crystal; space group; method; remark; energy of formation [eV per atom]
orthorhombic LaNi3Zn2; Cmmm, orthorhombic; DFT-LDA; doubtful: it includes the strain energy of another functional's geometry; -0.3
tetragonal CdMg4SSe4; I-4m2, tetragonal; DFT (PBEsol); -; -1.1
monoclinic AgInGa4Te3SSe4; Cm, monoclinic; DFT (PBEsol); -; -0.4
tetragonal Mg4LaAg; P4/mmm, tetragonal; WC; -; -0.1
rhombohedral InAlS3; R32, rhombohedral; DFT-LDA; doubtful: it includes the strain energy of another functional's geometry; -0.9
trigonal PbB2O3F2; P31m, trigonal; r2SCAN+rVV10; -; -2.6
monoclinic PbCd5Se6; C2/m, monoclinic; SCAN+rVV10; -; -0.6
cubic In3NbS4; I-43m, cubic; AM05; doubtful: it includes the strain energy of another functional's geometry; -0.5
tetragonal LaAuO; P4/nmm, tetragonal; mBEEF; -; -2.5
orthorhombic Ba2SrCaSe4; Cmmm, orthorhombic; DFT (PBEsol); -; -2.0
rhombohedral Li4CdN2; R-3m, rhombohedral; DFT (PBEsol); -; -0.3
tetragonal Hf2CO; I41/amd, tetragonal; TM; -; -1.9
trigonal Ta3VN2; P3m1, trigonal; HSE06 hybrid DFT; doubtful: it includes the strain energy of another functional's geometry; -0.9
tetragonal LaYMo2B2N2; P4mm, tetragonal; rev-vdW-DF2; doubtful: it includes the strain energy of another functional's geometry; -0.9
BaCa2PBi; P4mm; HSE06 hybrid DFT; -; -1.1
hexagonal Li2Ca2SbBi; P-6m2, hexagonal; r2SCAN meta-GGA; -; -1.0